{"compound": "Ba₂Au₃SnSb₄", "space_group": "P-4m2", "method": "r2SCAN+rVV10", "Sn 5p electron count per atom (filled states)": 2.7, "Sb 5s electron count per atom (filled states)": 1.8, "centre of gravity of the occupied Sb 5s states with respect to the Fermi energy [eV]": -9.60, "Sb 5p electron count per atom (filled states)": 3.8, "centre of gravity of the occupied Sb 5p states with respect to the Fermi energy [eV]": -3.32}
{"compound": "C₆H₆Br₂Cl₂CuN₄", "space_group": "P2₁/c", "method": "r2SCAN+rVV10", "H 1s electron count per atom (filled states)": 0.6, "DOS-weighted average of E − E_VBM over occupied H 1s states [eV]": -7.35, "Br 4p electron count per atom (filled states)": 5.0, "DOS-weighted average of E − E_VBM over occupied Br 4p states [eV]": -2.68, "Cl 3p electron count per atom (filled states)": 5.6, "DOS-weighted average of E − E_VBM over occupied Cl 3p states [eV]": -1.87}
{"compound": "BaGe₂", "space_group": "P4₃32", "method": "r²SCAN", "Ba 5p electron count per atom (filled states)": 6.0, "DOS-weighted average of E − E_VBM over occupied Ba 5p states [eV]": -14.12, "Ge 4s electron count per atom (filled states)": 1.5, "DOS-weighted average of E − E_VBM over occupied Ge 4s states [eV]": -8.64, "Ge 4p electron count per atom (filled states)": 3.2, "DOS-weighted average of E − E_VBM over occupied Ge 4p states [eV]": -2.99}
{"compound": "Rb₄Th₂(P₂Se₆)₃", "space_group": "P-1", "method": "r2SCAN+rVV10", "Rb 4p electron count per atom (filled states)": 6.0, "DOS-weighted average of E − E_VBM over occupied Rb 4p states [eV]": -10.28, "Th 6d electron count per atom (filled states)": 2.3, "Th 5f electron count per atom (filled states)": 0.6, "DOS-weighted average of E − E_VBM over occupied Th 5f states [eV]": -1.39, "P 3p electron count per atom (filled states)": 3.0}
{"compound": "Zr₂TaPd₉", "space_group": "P4/mmm", "method": "r²SCAN", "Zr 4d electron count per atom (filled states)": 2.8, "centre of gravity of the occupied Zr 4d states with respect to the Fermi energy [eV]": -4.11, "Ta 5d electron count per atom (filled states)": 3.7, "centre of gravity of the occupied Ta 5d states with respect to the Fermi energy [eV]": -3.83, "Pd 4d electron count per atom (filled states)": 9.2, "centre of gravity of the occupied Pd 4d states with respect to the Fermi energy [eV]": -4.30}
{"compound": "Bi6GeSe10", "space_group": "R-3m", "method": "r2SCAN+rVV10", "Ge 4s electron count per atom (filled states)": 1.9, "DOS-weighted average of E − E_VBM over occupied Ge 4s states [eV]": -6.76, "Ge 4p electron count per atom (filled states)": 1.9, "Bi 6s electron count per atom (filled states)": 2.0, "DOS-weighted average of E − E_VBM over occupied Bi 6s states [eV]": -10.52, "Bi 6p electron count per atom (filled states)": 2.3}
{"compound": "Y3PdSi3", "space_group": "Imm2", "method": "r²SCAN", "Y 4d electron count per atom (filled states)": 2.1, "centre of gravity of the occupied Y 4d states with respect to the Fermi energy [eV]": -2.20, "Pd 4d electron count per atom (filled states)": 9.2, "centre of gravity of the occupied Pd 4d states with respect to the Fermi energy [eV]": -3.86, "Si 3p electron count per atom (filled states)": 3.0, "centre of gravity of the occupied Si 3p states with respect to the Fermi energy [eV]": -2.90}
{"compound": "Y5ZnTe4", "space_group": "I4/m", "method": "r2SCAN+rVV10", "Y 4d electron count per atom (filled states)": 2.2, "centre of gravity of the occupied Y 4d states with respect to the Fermi energy [eV]": -2.63, "Zn 3d electron count per atom (filled states)": 9.9, "centre of gravity of the occupied Zn 3d states with respect to the Fermi energy [eV]": -6.96, "Te 5s electron count per atom (filled states)": 1.6, "centre of gravity of the occupied Te 5s states with respect to the Fermi energy [eV]": -12.58}
{"compound": "Eu₃Rh₈B₆", "space_group": "Fmmm", "method": "r²SCAN", "Eu 5d electron count per atom (filled states)": 1.6, "centre of gravity of the occupied Eu 5d states with respect to the Fermi energy [eV]": -3.42, "Eu 4f electron count per atom (filled states)": 6.8, "centre of gravity of the occupied Eu 4f states with respect to the Fermi energy [eV]": -0.39, "Rh 4d electron count per atom (filled states)": 8.1, "centre of gravity of the occupied Rh 4d states with respect to the Fermi energy [eV]": -3.32}
{"compound": "NiMnI₄", "space_group": "R-3m", "method": "r2SCAN+U+rVV10", "Ni 3d electron count per atom (filled states)": 8.4, "DOS-weighted average of E − E_VBM over occupied Ni 3d states [eV]": -3.99, "Mn 3d electron count per atom (filled states)": 5.2, "DOS-weighted average of E − E_VBM over occupied Mn 3d states [eV]": -4.04, "I 5p electron count per atom (filled states)": 5.4, "DOS-weighted average of E − E_VBM over occupied I 5p states [eV]": -2.25}
{"compound": "La₃Fe₂Ru₄", "space_group": "P-1", "method": "r²SCAN", "Ru 4d electron count per atom (filled states)": 7.3, "centre of gravity of the occupied Ru 4d states with respect to the Fermi energy [eV]": -1.96}
{"compound": "Cs₃Re₂SF₁₀", "space_group": "I4/mmm", "method": "r²SCAN", "Cs 5p electron count per atom (filled states)": 6.0, "centre of gravity of the occupied Cs 5p states with respect to the Fermi energy [eV]": -7.84, "Re 5d electron count per atom (filled states)": 4.5, "centre of gravity of the occupied Re 5d states with respect to the Fermi energy [eV]": -4.21, "S 3p electron count per atom (filled states)": 4.3, "centre of gravity of the occupied S 3p states with respect to the Fermi energy [eV]": -4.06}
{"compound": "PrPdCd", "space_group": "P-62m", "method": "r²SCAN", "Pr 5d electron count per atom (filled states)": 2.4, "centre of gravity of the occupied Pr 5d states with respect to the Fermi energy [eV]": -2.07, "Pd 4d electron count per atom (filled states)": 9.4, "centre of gravity of the occupied Pd 4d states with respect to the Fermi energy [eV]": -3.16, "Cd 4d electron count per atom (filled states)": 9.9, "centre of gravity of the occupied Cd 4d states with respect to the Fermi energy [eV]": -9.01}
{"compound": "Er₂Cu₂In", "space_group": "P4/mbm", "method": "r²SCAN", "Er 5d electron count per atom (filled states)": 2.2, "centre of gravity of the occupied Er 5d states with respect to the Fermi energy [eV]": -2.21, "Cu 3d electron count per atom (filled states)": 9.7, "centre of gravity of the occupied Cu 3d states with respect to the Fermi energy [eV]": -3.43, "In 5s electron count per atom (filled states)": 1.2, "centre of gravity of the occupied In 5s states with respect to the Fermi energy [eV]": -5.84}
{"compound": "TaMnB₄", "space_group": "P6/mmm", "method": "r²SCAN", "Ta 5d electron count per atom (filled states)": 3.9, "centre of gravity of the occupied Ta 5d states with respect to the Fermi energy [eV]": -4.99, "Mn 3d electron count per atom (filled states)": 5.6, "centre of gravity of the occupied Mn 3d states with respect to the Fermi energy [eV]": -3.47, "B 2p electron count per atom (filled states)": 2.6, "centre of gravity of the occupied B 2p states with respect to the Fermi energy [eV]": -6.45}
{"compound": "Li₃SrCrN₃", "space_group": "R-3", "method": "r²SCAN", "Cr 3d electron count per atom (filled states)": 4.5, "DOS-weighted average of E − E_VBM over occupied Cr 3d states [eV]": -3.84, "N 2p electron count per atom (filled states)": 4.5, "DOS-weighted average of E − E_VBM over occupied N 2p states [eV]": -3.70}
{"compound": "Ba₇SrTi₈O₂₄", "space_group": "I4mm", "method": "r²SCAN", "Ba 5p electron count per atom (filled states)": 5.9, "DOS-weighted average of E − E_VBM over occupied Ba 5p states [eV]": -10.23, "Ti 3d electron count per atom (filled states)": 2.0, "DOS-weighted average of E − E_VBM over occupied Ti 3d states [eV]": -3.10, "O 2p electron count per atom (filled states)": 5.1, "DOS-weighted average of E − E_VBM over occupied O 2p states [eV]": -2.19}
{"compound": "YSc₅As₆", "space_group": "C2/m", "method": "r²SCAN", "Y 4d electron count per atom (filled states)": 2.1, "Sc 3d electron count per atom (filled states)": 1.7, "As 4s electron count per atom (filled states)": 1.6, "centre of gravity of the occupied As 4s states with respect to the Fermi energy [eV]": -10.63, "As 4p electron count per atom (filled states)": 4.1, "centre of gravity of the occupied As 4p states with respect to the Fermi energy [eV]": -2.56}
{"compound": "YbAuGaAl₂", "space_group": "I4mm", "method": "r²SCAN", "Ga 4s electron count per atom (filled states)": 1.0, "centre of gravity of the occupied Ga 4s states with respect to the Fermi energy [eV]": -6.98, "Ga 4p electron count per atom (filled states)": 2.5, "centre of gravity of the occupied Ga 4p states with respect to the Fermi energy [eV]": -3.00, "Al 3p electron count per atom (filled states)": 2.1, "centre of gravity of the occupied Al 3p states with respect to the Fermi energy [eV]": -3.83}
{"compound": "La₂O₂(O₂)", "space_group": "Amm2", "method": "r²SCAN", "La 5d electron count per atom (filled states)": 1.1, "DOS-weighted average of E − E_VBM over occupied La 5d states [eV]": -2.52, "La 4f electron count per atom (filled states)": 0.2, "DOS-weighted average of E − E_VBM over occupied La 4f states [eV]": -1.65, "O 2p electron count per atom (filled states)": 4.5, "DOS-weighted average of E − E_VBM over occupied O 2p states [eV]": -2.44}
{"compound": "Mg₄Rh₂AgAu", "space_group": "R-3m", "method": "r²SCAN", "Rh 4d electron count per atom (filled states)": 9.0, "centre of gravity of the occupied Rh 4d states with respect to the Fermi energy [eV]": -2.02, "Ag 4d electron count per atom (filled states)": 9.9, "centre of gravity of the occupied Ag 4d states with respect to the Fermi energy [eV]": -5.60, "Au 5d electron count per atom (filled states)": 9.8, "centre of gravity of the occupied Au 5d states with respect to the Fermi energy [eV]": -5.38}
{"compound": "BaNb₂Xe₅F₂₂", "space_group": "Fmmm", "method": "r²SCAN", "Ba 5p electron count per atom (filled states)": 6.0, "DOS-weighted average of E − E_VBM over occupied Ba 5p states [eV]": -9.42, "Nb 4d electron count per atom (filled states)": 2.2, "DOS-weighted average of E − E_VBM over occupied Nb 4d states [eV]": -4.26, "Xe 5p electron count per atom (filled states)": 4.6, "DOS-weighted average of E − E_VBM over occupied Xe 5p states [eV]": -2.28}
{"compound": "Ba₂₁Al₄₀", "space_group": "P31m", "method": "r²SCAN", "Ba 5p electron count per atom (filled states)": 5.9, "centre of gravity of the occupied Ba 5p states with respect to the Fermi energy [eV]": -14.01, "Al 3p electron count per atom (filled states)": 2.6, "centre of gravity of the occupied Al 3p states with respect to the Fermi energy [eV]": -2.39}
{"compound": "Cu₂NiF₉", "space_group": "C2", "method": "r2SCAN+U", "Cu 3d electron count per atom (filled states)": 8.6, "DOS-weighted average of E − E_VBM over occupied Cu 3d states [eV]": -3.04, "Ni 3d electron count per atom (filled states)": 7.6, "DOS-weighted average of E − E_VBM over occupied Ni 3d states [eV]": -4.22, "F 2p electron count per atom (filled states)": 5.6, "DOS-weighted average of E − E_VBM over occupied F 2p states [eV]": -1.78}